surface-fluorinated monoclinic HfO₂(001) bearing 7.6 bridging fluorine atoms per square nanometer, F atom (bonded to Hf of the surface) of reacted HF (split into F (on Hf) and H (on O)), 0.95 nm⁻² coverage | r2SCAN+rVV10 (remark: one of several forms of this termination; the surface is metastable, as it has a lower form; other products may be lower) | F–Hf bond length to the surface 1.92 Å | vertical position with respect to the top non-H surface atom prior to adsorption 0.8 Å